Simulation summary

r²SCAN predicts that TaTi<sub>2</sub>C<sub>2</sub>Si (P3m1) (shear strain of +1.5% between the [1-100] and [11-20] directions) has an energy relative to the unstrained structure of 0.998 meV atom⁻¹ and a τ<sub>shear</sub> of 1.771 GPa.
PET-OMAD-S (machine-learned potential) gives NaLiNb<sub>2</sub>O<sub>6</sub> (R3) ((10-10) in-plane biaxial strain of -1%) an energy relative to the unstrained structure of 1.528 meV atom⁻¹ and a mean in-plane stress σ<sub>∥</sub> (positive = tensile) of -2.198 GPa.
rigid-ion Morse (force field) predicts that rhombohedral BaTiO<sub>3</sub> (under biaxial strain of +1.6% in the (10-10) plane, other dimensions fixed) (remark: doubtful) has an energy relative to the unstrained structure of 7.774 meV atom⁻¹ and a mean in-plane stress σ<sub>∥</sub> (positive = tensile) of 5.844 GPa.
PET-OMat-S (machine-learned potential) predicts that HfVO<sub>4</sub> (Cmmm) (+0.75% [001] uniaxial strain) has an energy relative to the unstrained structure of 0.568 meV atom⁻¹ and a uniaxial stress σ (positive in tension) of 2.155 GPa.